Simulation summary

Q: What does r²SCAN give for CdTe:I (F-43m, N_I = 9.0×10²⁰ cm⁻³, 6.25% of Te sites) (host at its undoped r2SCAN+rVV10 lattice constants, with regularly spaced neutral dopants) (remark: not checked against measurements)?
A: The SOC-induced change in E_F − E_CBM (undoped host, rigid-band approximation, same electron concentration) is -0.003 eV.